DFT results

Formula, Symmetry, Case, Method, Average screening contribution to the Au 4f7/2 shift [eV]
SmAuSb2, "P4/nmm, no. 129", element: Au, r2SCAN meta-GGA, 0.18
RbAu3, "P6/mmm, no. 191", element: Au, r2SCAN meta-GGA, 0.25
CsAu3, "P6/mmm, no. 191", element: Au, r2SCAN meta-GGA, 0.31
KAu4, "I4/mmm, no. 139", element: Au, r2SCAN meta-GGA, 0.21